Calculations on intact adsorbed tBuOH on clean Mo(110) surface (coverage 0.89 per nm²) with r2SCAN on r2SCAN+rVV10 geometries yield an adsorbate-modified work function of 3.49 eV.